Q: What does PBEsol0+SOC give for Cd2RbCsP2 (space group P4mm, #99) (+0.8% equibiaxial strain in (001))?
A: The calculated minimum vertical band gap is 1.798 eV, the E_strained − E_unstrained is 0.803 meV per atom and the average in-plane normal stress (+ tensile, − compressive) is 0.560 GPa.

Q: What does GW (G0W0 from PBE) give for sodium iodate (NaIO3) (space group R3m, #160)?
A: The calculated minimum vertical band gap is 4.112 eV.

Q: What does evGW@r2SCAN give for AlIn4PAs4 (space group Imm2, #44) (at 4.5 gigapascals)?
A: The calculated minimum vertical band gap is 1.405 eV.

Task: estimate the B3PW91 result for TlMgRbF4 (space group I4mm, #107) (in the KMgTlF4 lattice).
Answer: calculated minimum vertical band gap 5.690 eV